Computed values

## InPd2Sr (space group Pmma), +2% biaxial strain in the (001) plane
PET-MAD-S 1.6 (machine-learned potential) results
energy relative to the unstrained cell: 5.950 meV/atom
mean in-plane stress, positive in tension: 1.953 GPa

## WZnO4 (space group P2/c), +2% biaxial strain in the (010) plane, other dimensions held
DFT-HSE06 results
remark: doubtful: two programs disagree under PBEsol
energy relative to the unstrained cell: 9.567 meV/atom

## Lu4CO3 (space group Cmmm), -3% biaxial strain in the (001) plane
DFT-r2SCAN results
remark: doubtful
energy relative to the unstrained cell: 29.61 meV/atom

## Bi8O8Te3S (space group P4/mmm), +1.5% shear strain between [110] and [001]
DFT-r2SCAN results
energy relative to the unstrained cell: 0.116 meV/atom
shear stress: 0.128 GPa

## Te2SeSO8 (space group Cm), +0.5% uniaxial strain along [010]
DFT-PBEsol results
energy relative to the unstrained cell: 0.198 meV/atom
uniaxial stress, positive in tension: 1.123 GPa

## SrPbHf2O6 (space group Imm2), +0.75% biaxial strain in the (100) plane
MACE-MPA-0 (machine-learned potential) results
energy relative to the unstrained cell: 1.541 meV/atom
mean in-plane stress, positive in tension: 2.307 GPa

## MgCdSSe (space group R3m), -1.5% uniaxial strain along [0001]
DFT-PBEsol results
energy relative to the unstrained cell: 1.103 meV/atom
uniaxial stress, positive in tension: -0.918 GPa

## beta-Ta2N, +2.4% uniaxial strain along [1-100]
PET-MAD-S 1.6 (machine-learned potential) results
energy relative to the unstrained cell: 6.001 meV/atom
uniaxial stress, positive in tension: 6.009 GPa

## Al5RuCuCo2Pt (space group Cm), +3% uniaxial strain along [010], other dimensions held
SevenNet-l3i5 (machine-learned potential) results
energy relative to the unstrained cell: 8.685 meV/atom
uniaxial stress, positive in tension: 6.374 GPa

## WS2, freestanding sheet, +1% biaxial strain in its plane
PET-OMat-S (machine-learned potential) results
energy relative to the unstrained cell: 2.996 meV/atom
mean in-plane stress, positive in tension: 1.613 N/m

## AgAlF6 (space group R-3), -3% uniaxial strain along [0001]
DFT-PBEsol results
energy relative to the unstrained cell: 2.273 meV/atom
uniaxial stress, positive in tension: -1.736 GPa

## Si2CGe (space group Pmc21), -1% biaxial strain in the (100) plane
CHGNet 0.3.0 (machine-learned potential) results
remark: doubtful: it relaxed to a cell whose proportions differ from the given one's by over 8%
energy relative to the unstrained cell: 1.566 meV/atom
mean in-plane stress, positive in tension: -1.640 GPa

## Sn2Cd2PSb3 (space group C2), +1.2% biaxial strain in the (001) plane
DFT-r2SCAN results
energy relative to the unstrained cell: 2.018 meV/atom
mean in-plane stress, positive in tension: 0.866 GPa

## HgZn4S2Te3 (space group Cm), -2.25% biaxial strain in the (001) plane
CHGNet 0.3.0+D3(BJ) (machine-learned potential) results
energy relative to the unstrained cell: 1.821 meV/atom
mean in-plane stress, positive in tension: -0.528 GPa

## CrPt (space group Pmma), -3% biaxial strain in the (001) plane, other dimensions held
SevenNet-l3i5 (machine-learned potential) results
energy relative to the unstrained cell: 50.30 meV/atom
mean in-plane stress, positive in tension: -20.68 GPa

## chalcopyrite SnCdP2 (space group I-42d), +5.4% shear strain between [110] and [001]
DFT-PBEsol results
energy relative to the unstrained cell: 9.415 meV/atom
shear stress: 2.229 GPa

## YbLaH2O4 (space group Pm), -2.4% biaxial strain in the (100) plane
PET-OMat-S (machine-learned potential) results
energy relative to the unstrained cell: 7.002 meV/atom
mean in-plane stress, positive in tension: -4.114 GPa

## Al3CoW2 (space group R-3m), +3% biaxial strain in the (0001) plane, other dimensions held
EAM (force field) results
remark: doubtful: it relaxed to a cell whose proportions differ from the given one's by over 8%
energy relative to the unstrained cell: 32.89 meV/atom
mean in-plane stress, positive in tension: 11.04 GPa

## LaF2I (space group R-3m), -1.5% biaxial strain in the (0001) plane
rev-vdW-DF2 results
energy relative to the unstrained cell: 5.235 meV/atom
mean in-plane stress, positive in tension: -2.581 GPa

## Si2CN4 (space group Aea2), -1% uniaxial strain along [010]
r2SCAN+rVV10 results
energy relative to the unstrained cell: 1.618 meV/atom
uniaxial stress, positive in tension: -3.931 GPa

## Zr3HfS3Se5 (space group Cm), +3% shear strain between [010] and [100]
SevenNet-0+D3(BJ) (machine-learned potential) results
energy relative to the unstrained cell: 0.539 meV/atom
shear stress: 0.238 GPa

## Cr2Hf2C3 (space group R3m), +2% biaxial strain in the (10-10) plane
DFT-PBEsol results
energy relative to the unstrained cell: 10.46 meV/atom
mean in-plane stress, positive in tension: 7.390 GPa

## Ga3Al5N8 (space group C222), +1.5% uniaxial strain along [100], other dimensions held
DFT-r2SCAN results
energy relative to the unstrained cell: 3.367 meV/atom
uniaxial stress, positive in tension: 8.486 GPa

## Sn3Ge2Si7 (space group Cm), -1.2% uniaxial strain along [001]
PET-OMat-S (machine-learned potential) results
energy relative to the unstrained cell: 0.865 meV/atom
uniaxial stress, positive in tension: -0.896 GPa